Simulation summary

Task: estimate the AM05 result for a neutral vacancy on the indium sublattice ($\mathrm{V_{In}}$) (site 2 of 5) in In$_{2}$PAs [Pmm2, No. 25] (simulation box of 32 atoms) (remark: doubtful: the moment doesn't fit the electron count, so bands are partly filled on this k-mesh).
Answer: total spin magnetic moment of the cell 1.161 Bohr magnetons and largest local magnetic moment (spin contribution) 0.267 Bohr magnetons

Q: What does r²SCAN+rVV10 give for a neutral vacancy on the nickel sublattice ($\mathrm{V_{Ni}}$) in Hf$_{2}$NiSi$_{3}$ [Fmmm, No. 69] (simulation box of 36 atoms)?
A: The density of states within about 0.4 eV of the Fermi energy is 0.249 states/eV per atom.

Task: estimate the HISS result for Li$_{2}$CaAg$_{2}$As$_{2}$ (10-11) [R-3m, No. 166] (film thickness 7.5 Å) (remark: doubtful: it includes the strain energy of another functional's geometry).
Answer: surface energy γ 0.8 J/m2

Task: estimate the WC result for a neutral Ti vacancy in HfTi4N4 [I4/m] (36-atom cell, from the pure elements) (remark: doubtful: it includes the strain energy of another functional's geometry).
Answer: E$_{form}$ 3.9 eV